We ran ωB97X-D3(BJ) on gaseous AlEt (name: ethylaluminium) and found that its E_ZPE is 1.722 eV, its lowest harmonic wavenumber ν̃_min is 133 cm^-1 and its highest normal-mode frequency (harmonic) is 3102 cm^-1.
When the gas-phase dissociative ionization e⁻ + ZrCpF2 → ZrCpF⁺ + F + 2 e⁻ is calculated with PBE0-D3(BJ)//ωB97X-D3(BJ) (remark: not checked against measurements), the thermodynamic threshold (T = 0 K) is 12.59 eV.
When a C atom (in C5H9N2, which has no bond to the surface; bonded to H, C and N; one of 2 alike) of reacted 1,3-dimethylimidazol-2-ylidene (turned into C5H9N2 (with H from the slab, with no bond to the surface)) on OH-covered 4H-SiC (0001) face (one OH per topmost silicon atom) (coverage 1.02 per nm²) is calculated with r2SCAN on r2SCAN+rVV10 geometries (remark: an idealized termination; other products may be lower), the ground-state Bader charge of C is 0.42 e, the Bader atomic charge q(C) in the core-hole final state, hole charge counted is -0.77 e and the core-hole-induced increase in the adsorbate's Bader electron count (overestimates CT) is 0.10.
When the intermediate in the aqueous cleavage of the Si-C bond of Si(CH3)3-CH3 (a cluster model of a low-k organosilicate) by water (3 further explicit waters, in pure water, dissociative path; at this point: with the bond broken and nothing in its place) is calculated with B3LYP-D4/C-PCM, the Si–C(leaving group) distance is 2.560 Å.
We ran HSE06 on H at an interstitial site (H_i) in alpha-Ga2O3 [R-3c] and found that its highest stable defect charge state is 1 e and its lower limit of the stable charge states is 0.00 e.
When the Co self-interstitial (Co_i) in CoSi2 [Fm-3m] is calculated with RPBE (remark: the same calculation in r2SCAN missed its lab check on diffusion in compounds), the activation barrier for hopping is 2.29 eV and the activation enthalpy of diffusion, ΔHf + ΔHm, at stoichiometry and 300 °C is 2.91 eV.
When an In atom (with a share of the trapped electrons; neighbours O at 2.14, 2.15, 2.29 and 2.31 Å; nearest metal In at 2.80 Å; 5.02 Å from the defect) at interstitial H (charge -1; as a hydroxyl; nearest metals Ga at 2.4 Å, In at 2.6 Å, Zn at 2.9 Å, Ga at 3.1 Å and Ga at 3.3 Å) in a-InGaZnO (In:Ga:Zn = 1:1:2) is calculated with HSE06 ΔSCF on r2SCAN geometries (remark: not checked against measurements; a learned potential made the glass; metals trap two of the electrons, and in HSE06 such forms are almost never as stable as charge +1; includes a lasting rearrangement of the glass; without the cell's charged background, about 0.2 eV higher per unit of positive charge), the In 3d core-level shift (CLS) from the mean In binding energy in the pristine film is -0.35 eV.
We ran transition-state theory with Eckart tunneling on PBE0-D3(BJ)//ωB97X-D3(BJ) on SiH2Cl2 + Si2Cl6 → SiHCl2SiCl3 + SiHCl3 (silylation, gas phase) (remark: not checked against measurements) and found that its log₁₀ of the second-order rate constant (cm³ molecule⁻¹ s⁻¹) in the infinite-pressure limit at 100 °C is -50.9, its log₁₀ of the second-order rate constant (cm³ molecule⁻¹ s⁻¹) in the infinite-pressure limit at 200 °C is -43.4, its log₁₀ of the second-order rate constant (cm³ molecule⁻¹ s⁻¹) in the infinite-pressure limit at 300 °C is -38.4 and its log₁₀ of the second-order rate constant (cm³ molecule⁻¹ s⁻¹) in the infinite-pressure limit at 400 °C is -34.9.
When one Cl2 molecule in hydrogenated amorphous silicon carbonitride (SiCN:H) with 21% H (modelled as Si46N32C26H28) (at one cell's lowest site, centred 1.77 Å from the nearest atom of the undisturbed glass, closest contact Cl to H 1.93 Å) is calculated with rev-vdW-DF2 on r2SCAN+rVV10 geometries (remark: not checked against measurements; the glass is a bond-switching model; for the intact gas, which may also react with the glass), the insertion energy (from the gas phase, negative when bound) is 0.80 eV.
When the gas-phase dissociative ionization e⁻ + InH3(NMe3) → InH2(NMe3)⁺ + H + 2 e⁻ is calculated with r2SCAN-D4//ωB97X-D3(BJ) (remark: not checked against measurements), the thermodynamic threshold (T = 0 K) is 8.58 eV.
We ran LC-ωPBE-D3(BJ)/SMD//B3LYP-D4 with no outer waters on the aqueous conversion of [Ni(NO2)(H2O)4]⁺ (distorted octahedral, triplet, ligand bound by 2 O) to [Ni(NO2)(H2O)5]⁺ (octahedral, triplet, ligand bound by 1 N) (balanced by liquid water; ligand, in any protonation state: nitrite) (remark: not checked against measurements) and found that its standard Gibbs energy difference (products − reactants) at 25 °C is 0.1 kJ/mol.
When a shorted capacitor of tetragonal (P4mm) BaTiO3 (001) between Pt(001) electrodes (17 cation planes thick, ending in TiO2, at -2% biaxial strain, fcc Pt strained to fit the film, abrupt single-domain model, at the interface that the polarization points toward) is calculated with r2SCAN+rVV10 (remark: not checked against measurements), the 2D density of O(film)···Pt(electrode) close contacts is 13.2 per nm², the d_min(O_film–Pt_electrode) is 2.20 Å, the average contact length d_avg from oxygen in the film to platinum in the electrode is 2.20 Å, the 2D density of Ti(film)···Pt(electrode) close contacts is 26.5 per nm², the d_min(Ti_film–Pt_electrode) is 2.79 Å and the average contact length d_avg from titanium in the film to platinum in the electrode is 2.79 Å.
We ran PBEsol on Ni on Mg's site in MgO [Fm-3m] (charge +2) and found that its d_Ni–O (6 nearest O) is 1.94 Å and its Ni–O bond-stretching stiffness for each of the 6 O atoms closest to Ni is 5.4 eV/Å².
We ran r2SCAN+rVV10 on P21/c ZrO2 with N substituting on 3.12% of anion sites, charge-balanced by O vacancies at 1.56% site concentration (clamped to the polar phase's (001) plane at +2% biaxial strain, in its own lowest orientation, Zr32O61N2 cell) and found that its average volume per cation is 35.30 Å^3 and its mean in-plane stress (tensile positive) is 0.0 GPa.
We ran r2SCAN ΔSCF on HSE06 geometries on the mean line of the regular O atoms inside the amorphous GeO2 in a stack of nitrided GeO2 on (001) germanium (remark: one small model of the interface) and found that its O 1s peak position in binding energy (zero at the Ge VBM, one-point experimental calibration) is 531.48 eV.
We ran RPBE on rescaled rev-vdW-DF2 geometries on Ni substituting for one Si atom in the top layer of the Co/Si-terminated CoSi(100) surface (remark: the same calculation in rev-vdW-DF2 missed its lab check on pure metals; magnetic, but relaxed without spin) and found that its seg. energy (ref. like site at depth 4.4 Å, negative favors this site) is 0.06 eV.
We ran DD-r2SCAN on Li replacing Zn neighboring Li replacing Zn (Li_Zn–Li_Zn) in InGaZnO4 [P2/m] (with its cations ordered, in its lowest form at each charge) (remark: the pair may not be bound; not checked against measurements) and found that its (−2/−1) defect level above the top of the valence band is 1.91 eV, its pressure coefficient of the (-1/-2) transition level relative to the valence band maximum is -12 meV/GPa and its rate of change with pressure of EC − ET for the (-1/-2) level is 35 meV/GPa.
When an unsupported Ø 1.47 nm nanowire with [100] axial orientation, made of IrAl [Pm-3m] (38 atoms per repeat, as Al19Ir19) is calculated with RPBE on rescaled r2SCAN geometries (remark: not checked against measurements), the formation energy per atom relative to the parent bulk crystal at 0 K is 0.501 eV per atom and the effective surface energy γ_eff at 0 K (excess energy per nominal area) is 2.15 J/m².
We ran harmonic transition-state theory on r2SCAN+rVV10//rev-vdW-DF2 on BHOC(CH3)(CHC(CH3)(O))(ads) → BOC(CH3)(CHC(CH3)(O))(ads) + H(ads) on Rh(211) (remark: the same calculation in rev-vdW-DF2 missed its lab check on barriers; a bond is so stretched that an adsorbate may be little more than its pieces; the slab's lower magnetic state isn't used) and found that its base-10 logarithm of the forward reaction rate constant in s⁻¹ at 200 °C is 12.8, its base-10 logarithm of the forward reaction rate constant in s⁻¹ at 300 °C is 12.8 and its base-10 logarithm of the forward reaction rate constant in s⁻¹ at 400 °C is 12.8.
We ran r2SCAN-D4//ωB97X-D3(BJ) on the gas-phase dissociative ionization e⁻ + SiMe(OEt)2 → SiMe(OEt)⁺ + OEt + 2 e⁻ (remark: not checked against measurements; a structure keeps a stray imaginary mode) and found that its thermodynamic threshold (T = 0 K) is 10.92 eV.
We ran ωB97X-D3(BJ) on gaseous SbOBr3⁻ (doublet, anion of: tribromooxoantimony) and found that its max. bond angle Br-Sb-O is 109 deg.
We ran DD-PBE0 on HSE06 geometries on Ti at an interstitial site (Ti_i) in Si-I (charge +1, spin 3/2, about Td symmetry, nucleus: Si with 4 Si at 2.35 to 2.42 Å and 1 Ti at 2.77 Å, 2.77 Å from the atom with the most spin, mean of 6 alike) (remark: the isotropic part lacks core polarization) and found that its ²⁹Si isotropic hyperfine coupling constant is 0.95 MHz and its A_dip(²⁹Si) (A∥ = A_iso + 2A_dip) is -3.34 MHz.
We ran r2SCAN on Li on a lattice site (Li_Ru) in hexagonal close-packed Ru (remark: the same calculation in PBEsol missed its lab check) and found that its P_min, lowest principal value of the elastic dipole tensor Pij (P > 0 for expansion) is -3.3 eV, its middle principal value of the elastic dipole tensor Pij (positive = expands the crystal) is -3.3 eV and its highest principal component of the elastic dipole tensor, P_max (positive for expansion of the host) is -1.0 eV.
We ran scalar-relativistic r2SCAN on an isolated pair of neutral Mo and Xe atoms (lowest electronic state found, relative to the separate atoms) (remark: not checked against measurements) and found that its interaction energy at a separation of 0.35 Å is 8658.1 eV, its interaction energy at a separation of 0.4 Å is 5963.3 eV, its interaction energy at a separation of 0.45 Å is 4298.1 eV, its interaction energy at a separation of 0.5 Å is 3200.4 eV, its interaction energy at a separation of 0.6 Å is 1839.9 eV and its interaction energy at a separation of 0.7 Å is 1069.4 eV.